DFT results

| crystal | symmetry | case | method | result |
|---|---|---|---|---|
| Sc4PtCu2Al (11-20) | R-3m, #166 | film thickness 4.6 Å | r2SCAN | average nearest-neighbour interatomic distance 2.645 Å; slab thickness between the outermost nuclei 2.952 Å; closest atom–atom distance 2.621 Å |
| ScZr2Au6 (100) | C2/m, #12 | film thickness 6.5 Å | r2SCAN | average nearest-neighbour interatomic distance 2.755 Å; slab thickness between the outermost nuclei 5.540 Å; closest atom–atom distance 2.717 Å |
| AgAsS (001) | Pnma, #62 | film thickness 11.8 Å | r2SCAN | average nearest-neighbour interatomic distance 2.280 Å; slab thickness between the outermost nuclei 10.96 Å; closest atom–atom distance 2.126 Å |
| Hf2GaC (11-20) | P6_3/mmc, #194 | film thickness 6.5 Å | r2SCAN | average nearest-neighbour interatomic distance 2.260 Å; slab thickness between the outermost nuclei 4.836 Å; closest atom–atom distance 2.125 Å |
| LaRu2Sb2 | - | film with its surfaces parallel to the (101) planes, approximately 8 Å thick, indexed in the ordered unit cell, with Bi on the outermost Sb sites | PBEsol | average nearest-neighbour interatomic distance 2.637 Å; thickness d from the bottommost to the topmost atom 8.123 Å; minimum distance d_min from a substitution site to any atom in the rest of the slab 2.730 Å |
| Bi3SeS3 (010) | P2_1/m, #11 | film thickness 7.7 Å | PBEsol | average nearest-neighbour interatomic distance 2.606 Å; slab thickness between the outermost nuclei 6.928 Å; closest atom–atom distance 2.523 Å |
| BaMgBi2 | P4/nmm | (100) surface, 4.7 Å film | PBEsol | average nearest-neighbour interatomic distance 3.039 Å; slab thickness between the outermost nuclei 2.061 Å; closest atom–atom distance 2.861 Å |
| V5Ru6Si (010) | Cmmm, #65 | film thickness 19.0 Å | r2SCAN | average nearest-neighbour interatomic distance 2.517 Å; slab thickness between the outermost nuclei 17.19 Å; closest atom–atom distance 2.403 Å |
| RbEuS2 | R-3m | (11-20) surface, 4.1 Å film | PBEsol | average nearest-neighbour interatomic distance 2.792 Å; slab thickness between the outermost nuclei 2.458 Å; closest atom–atom distance 2.637 Å |
| FeRh5Ga4 | P4/mmm | (110) surface, 8.4 Å film | r2SCAN | average nearest-neighbour interatomic distance 2.541 Å; slab thickness between the outermost nuclei 6.728 Å; closest atom–atom distance 2.490 Å |
| Fe2Pt3Al | Cmmm | (010) surface, 17.5 Å film | PBEsol | average nearest-neighbour interatomic distance 2.602 Å; slab thickness between the outermost nuclei 15.72 Å; closest atom–atom distance 2.540 Å |
| LaCo4B4 | P42/n | (001) surface, 7.5 Å film | r2SCAN | average nearest-neighbour interatomic distance 1.977 Å; slab thickness between the outermost nuclei 7.075 Å; closest atom–atom distance 1.762 Å |
| ZrCl | P-3m1, #164 | free-standing 2D crystal, 1-layer | r2SCAN+D3(BJ) | average nearest-neighbour interatomic distance 2.634 Å; thickness d from the bottommost to the topmost atom 6.098 Å; lattice constant a 3.334 Å |
| BaSr3Sb2O (100) | I4mm, #107 | film thickness 9.9 Å | r2SCAN | average nearest-neighbour interatomic distance 2.840 Å; slab thickness between the outermost nuclei 7.974 Å; closest atom–atom distance 2.432 Å |
| CaLaAgTe3 (001) | P2_1/m, #11 | film thickness 9.5 Å | PBEsol | average nearest-neighbour interatomic distance 2.970 Å; slab thickness between the outermost nuclei 7.134 Å; closest atom–atom distance 2.772 Å |
| K2MgSnTe4 (100) | I-42m, #121 | film thickness 17.1 Å | HSE06 | average nearest-neighbour interatomic distance 2.988 Å; slab thickness between the outermost nuclei 16.20 Å; closest atom–atom distance 2.751 Å |